{"compound": "Ba2TiSnO6", "space_group": "Fm-3m", "method": "DFT-HSE06", "computed electronic band gap [eV]": 4.48}
{"compound": "Zn₆In₅GaAs₆Te₆", "space_group": "Pm, monoclinic", "method": "DFT-HSE06", "computed electronic band gap [eV]": 1.29}
{"compound": "Sc₄P₃", "space_group": "I4/mmm, tetragonal", "method": "DFT-r2SCAN", "computed electronic band gap [eV]": 0.00}
{"compound": "ThHfSi2O8", "space_group": "C2/c", "method": "DFT-HSE06", "computed electronic band gap [eV]": 7.14}
{"compound": "NdMnGe", "space_group": "P4/nmm, tetragonal", "method": "DFT-r2SCAN", "remark": "4f levels left out; without spin-orbit coupling", "computed electronic band gap [eV]": 0.00}
{"compound": "SrB₅C₂N₃", "space_group": "Cmcm, orthorhombic", "method": "DFT-HSE06", "computed electronic band gap [eV]": 1.57}
{"compound": "CsMo₃₀Sb₁₂P₂₄", "space_group": "Pmm2, orthorhombic", "method": "r²SCAN+rVV10", "computed electronic band gap [eV]": 0.00}
{"compound": "TlBO₂", "space_group": "P4₁, tetragonal", "method": "DFT-r2SCAN", "computed electronic band gap [eV]": 3.18}
{"compound": "Cs3BiS4", "space_group": "Pnma", "method": "DFT-r2SCAN", "computed electronic band gap [eV]": 1.61}
{"compound": "LaAlN₂", "space_group": "I4̄2d, tetragonal", "method": "DFT-HSE06", "computed electronic band gap [eV]": 3.24}
{"compound": "Li₂Ta₂Mo₃Si₂N₁₀", "space_group": "R3m, rhombohedral", "method": "DFT-PBEsol", "computed electronic band gap [eV]": 0.00}
{"compound": "Zn₄₇Cr₁₅Zr₂N₆₄", "space_group": "Cm, monoclinic", "method": "DFT-HSE06", "computed electronic band gap [eV]": 2.05}
{"compound": "ZnBeGe₂N₄", "space_group": "I4̄, tetragonal", "method": "DFT-HSE06", "computed electronic band gap [eV]": 3.83}
{"compound": "CaSiN₂", "space_group": "P2₁2₁2₁, orthorhombic", "method": "HSEsol", "computed electronic band gap [eV]": 4.61, "lab value": "CaSiN2 (orthorhombic, Pbca): optical gap 4.16 eV (powder, diffuse reflection spectrum)"}
{"compound": "GeWO₄", "space_group": "Pnna, orthorhombic", "method": "DFT-HSE06", "computed electronic band gap [eV]": 2.26}
{"compound": "KSc₁₇Se₂₅", "space_group": "P1, triclinic", "method": "DFT-r2SCAN", "computed electronic band gap [eV]": 0.00}
{"compound": "As₇Cl₃", "space_group": "P3̄, trigonal", "method": "G0W0 with spin-orbit coupling", "computed electronic band gap [eV]": 1.46}
{"compound": "LaAgBi₂₂Al₈O₄₈", "space_group": "Pm, monoclinic", "method": "r²SCANh", "computed electronic band gap [eV]": 1.62}
{"compound": "B₂AsP", "space_group": "P3m1, trigonal", "method": "DFT-HSE06", "computed electronic band gap [eV]": 1.68}
{"compound": "CoPd2", "space_group": "P63/mmc", "method": "DFT-r2SCAN", "computed electronic band gap [eV]": 0.00}
{"compound": "ordered ZnSe₀.₂S₀.₈", "space_group": "I4̄, tetragonal", "method": "r²SCAN+rVV10", "computed electronic band gap [eV]": 2.52}
{"compound": "2H-BaNiO₃", "method": "DFT-HSE06", "computed electronic band gap [eV]": 3.25}
{"compound": "EuBi₁₁O₁₁(SO₃)₆F", "space_group": "P1, triclinic", "method": "DFT-r2SCAN", "computed electronic band gap [eV]": 0.00}
{"compound": "Hf₂N₂Po", "space_group": "C2/c, monoclinic", "method": "DFT-r2SCAN", "computed electronic band gap [eV]": 1.05}
{"compound": "MoFe₆Sb₄", "space_group": "I4mm, tetragonal", "method": "DFT-r2SCAN", "computed electronic band gap [eV]": 0.00}
{"compound": "BeSi₄O₉", "space_group": "C2, monoclinic", "method": "DFT-HSE06", "computed electronic band gap [eV]": 7.57}
{"compound": "Sr4LaAsSe4", "space_group": "I4/m", "method": "DFT-HSE06", "computed electronic band gap [eV]": 1.59}
{"compound": "Sn₂GeO₆", "space_group": "Pbcn, orthorhombic", "method": "DFT-HSE06", "computed electronic band gap [eV]": 3.24}
{"compound": "MgBeTe₂", "space_group": "I4̄2d, tetragonal", "method": "DFT-HSE06", "computed electronic band gap [eV]": 2.89}
{"compound": "Ba3SrSn2RuO10", "space_group": "Cmc21", "method": "DFT-r2SCAN", "computed electronic band gap [eV]": 0.85}
{"compound": "ThNi₂Ir₃", "space_group": "P6/mmm, hexagonal", "method": "DFT-r2SCAN", "computed electronic band gap [eV]": 0.00}
{"compound": "MgScHfN₃", "space_group": "Imm2, orthorhombic", "method": "DFT-HSE06", "computed electronic band gap [eV]": 1.49}